First-principles data

orthorhombic BaLa2Ti3O10 in Cmcm; r²SCAN shifted to the HSE06 gap; long-wavelength index of refraction 2.16; electronic dielectric constant 4.65; RI at 589 nm 2.22; birefringence Δn at long wavelengths 0.029; optical anisotropy Δn (589 nm) 0.025; V-number 26
orthorhombic BaMgAuZn2 in Imm2; r2SCAN meta-GGA; Ba-site Vzz -2.48 ×10²¹ V/m²; EFG asymmetry parameter η at the Ba site 0.78; abs(CQ) for Ba 14.2 MHz; maximum barium nuclear quadrupole resonance (NQR) frequency 7.76 MHz; Mg-site Vzz -0.18 ×10²¹ V/m²; EFG asymmetry parameter η at the Mg site 0.84
Ag2Mg(CO3)2 in C2/m; HSE06 hybrid DFT; theoretical smallest direct gap 3.40 eV; theoretical Eg (with SOC) 3.01 eV
cubic MoSeI in F-43m; r²SCAN shifted to the HSE06 gap; long-wavelength index of refraction 3.13; electronic dielectric constant 9.78; RI at 589 nm 3.79; photon energy at which the direct absorption coefficient reaches 1 μm⁻¹ 2.07 eV; theoretical offset of the absorption onset above the band gap 0.34 eV; photon energy at which the direct absorption coefficient reaches 10 μm⁻¹ 2.35 eV
triclinic C24H16Br4Cu2FeN8 in P-1; r²SCAN+rVV10; 24 component of the elastic stiffness tensor in Voigt notation 5.1 GPa; 25 component of the elastic stiffness tensor in Voigt notation -0.2 GPa; 26 component of the elastic stiffness tensor in Voigt notation 0.3 GPa; 34 component of the elastic stiffness tensor in Voigt notation 2.5 GPa; 35 component of the elastic stiffness tensor in Voigt notation -6.5 GPa; 36 component of the elastic stiffness tensor in Voigt notation 1.4 GPa
BaSr2MgSe4 in Cmcm; r²SCAN with spin–orbit coupling; valence-band spin splitting 0.00 meV; linear spin-splitting coefficient for holes 0.00 eV Å; spin-orbit-induced spin splitting in the conduction band 0.00 meV; spin-splitting coefficient α for conduction electrons 0.00 eV Å
tetragonal Ag6InSb in P4/mmm; r2SCAN meta-GGA; 11 component of the elastic stiffness tensor in Voigt notation 116 GPa; 12 component of the elastic stiffness tensor in Voigt notation 79.4 GPa; 13 component of the elastic stiffness tensor in Voigt notation 76.6 GPa; 33 component of the elastic stiffness tensor in Voigt notation 114 GPa; 44 component of the elastic stiffness tensor in Voigt notation 28.6 GPa; 66 component of the elastic stiffness tensor in Voigt notation 35.0 GPa
tetragonal PdB2O4 in I-42d; r2SCAN meta-GGA; valence-band hole effective mass within the ab plane 4.5 m_0; hole mass parallel to the c-axis 4.2 m_0
rhombohedral Dy6IrO12 in R-3; HSE06 hybrid DFT (remark: 4f levels left out); theoretical smallest direct gap 2.13 eV
rhombohedral Sc4Co3Pt in R-3m; r2SCAN meta-GGA; worst-axis ρ0λ 15.8 ×10⁻¹⁶ Ω m²; spin polarisation of the current 67 %
trigonal Ca2CuZn6 in P-3m1; r2SCAN meta-GGA; g(EF) 0.46 per eV per atom
rhombohedral Mg7In6 in R-3m; r2SCAN meta-GGA; average Bader volume per Mg atom 9.4 Å3; average Bader volume per In atom 36.8 Å3